Computed values

crystal  symmetry  system  method  remark  relaxation volume (charge +1, Fermi level at the valence band top) [Å³]  relaxation volume (charge +1, Fermi level at the conduction band bottom) [Å³]  slope of the formation energy with tensile biaxial strain in the (001) plane (charge +1, Fermi level at the valence band top) [meV/%]  slope of the formation energy with tensile strain under uniaxial stress along [100] (charge +1, Fermi level at the valence band top, minimum over orientations) [meV/%]  slope of the formation energy with tensile strain under uniaxial stress along [100] (charge +1, Fermi level at the valence band top, maximum over orientations) [meV/%]
4H-silicon carbide  P6_3mc, no. 186  F-O pair (F_C–O_i), most favourable atomic arrangement for each defect charge  DFT-r2SCAN  not checked against measurements  9.7  10.1  -270  -157  -9